DFT results

* Zn substituting for Al at the Σ5 (310)[001] symmetric tilt grain boundary in θ-CuAl2, substituting for Al 2.2 Å from the boundary plane, one solute atom per 0.91 nm²: r2SCAN (remark: not checked against measurements) energy of the segregated solute minus that of the solute on a substitutional site in bulk CuAl2 -0.06 eV
* ruthenium monosilicide (RuSi) [Pm-3m], Ag diffusing by the vacancy mechanism, substituting for Ru, as a complex with a vacant Ru site: r2SCAN (remark: not checked against measurements; an upper bound; activation energies built on it missed their lab check) migration energy for three-dimensional diffusion 3.89 eV, highest saddle-point energy for solute jumps, relative to the most stable solute–vacancy pair 1.68 eV
* α-cristobalite SiO2(101) with 4.9 single silanols per nm², Si atom (in C6H18ClInSbSi2; bonded to 3 C and Sb; one of 2 alike) of the adsorbed product of the step O-InCl2* + Sb(SiMe3)3 → O-InCl(Sb(SiMe3)2)* + SiMe3Cl (earlier: InCl3 monomer binds at O-H and loses Cl as HCl), coverage 0.61 per nm²: r2SCAN ΔSCF on r2SCAN+rVV10 geometries (remark: not checked against measurements; the product may have lower forms) initial-state part of the Si 2p3/2 shift (relative to Si bonded to 3 C and Sb in gaseous Sb(SiMe3)3) 0.82 eV
* p(2×2) asymmetric-dimer phase of clean Si0.5Ge0.5(100), C atom (in C8H13Pt; bonded to 3 H and Pt; C-Pt 2.01 Å) of reacted Pt(MeCp)Me3 (split into C8H13Pt (on Ge and Si) and CH3 (on Si)), 0.82 nm⁻² coverage: HSE06 ΔSCF on r2SCAN+rVV10 geometries (remark: not checked against measurements; one random arrangement of the alloy; other products may be lower; less sure, as electrons probably drifted into a level that the hole pulls down) core-level C 1s binding-energy shift (relative to C bonded to 3 H and Pt in gaseous Pt(MeCp)Me3) 0.21 eV
* hexagonal lanthanum(III) oxide [P-3m1], Co-for-La substitution, N↑ − N↓ equivalent to 3 μB at q = -1 and 2 μB at q = -2, higher-lying local minimum at q = -1: DD-r2SCAN (remark: it has rearranged away from the named sites; the host also self-traps holes; such values missed their lab check) photon energy of vertical emission on hole capture at charge -2, if radiative 2.93 eV
* hafnium zirconate (HfZrO4) [Pc], Al-for-Zr substitution adjacent to a La-for-Zr substitution, polar orthorhombic phase, Hf and Zr in alternate (001) planes, charge -1, spin 1/2, about C1 symmetry, nucleus: O with 2 Zr at 2.06 to 2.15 Å and 1 Hf at 2.13 Å, 2.65 Å from the atom with the most spin: DD-PBE0 on HSE06 geometries (remark: this charge is never the stable one) ¹⁷O Fermi contact term -5.43 MHz, uniaxial hyperfine constant b of the oxygen-17 nucleus (A∥ = a + 2b) -5.66 MHz, electric quadrupole interaction constant eQV_zz/h of O-17 1.62 MHz, net spin within the atom's Voronoi cell 0.032 electrons
* bare W(110), C atom (bonded to 3 C, and to W of the surface) of intact adsorbed (2,4-dimethylpentadienyl)(ethylcyclopentadienyl)ruthenium, coverage 0.88 per nm²: r2SCAN ΔSCF on r2SCAN+rVV10 geometries (remark: its lab check passed, but had no case like this; partly dissociated, with a bond stretched by over 18%) C 1s core-level binding energy relative to EF (calibrated against one experimental peak) 284.10 eV
* orthorhombic (Pca2_1) Hf0.5Zr0.5O2(001) ferroelectric capacitor with Ti-terminated TiN(111) electrodes at zero bias, 8 cation planes thick, ordered alloy, rock-salt TiN strained to the film, abrupt single-domain model, polarization relative to cubic fluorite, Mo in place of the metal of the electrode's first plane at the top interface, polarized away from the top interface: PBEsol on r2SCAN+rVV10 geometries (remark: the same calculation in HSE06 missed its lab check; the film became distorted at an interface) electron barrier height for polarization directed away from the interface 1.15 eV, electron Schottky barrier height with polarization pointing toward the interface 0.31 eV, hole Schottky barrier height with polarization pointing away from the interface 2.85 eV, hole Schottky barrier height with polarization pointing toward the interface 3.69 eV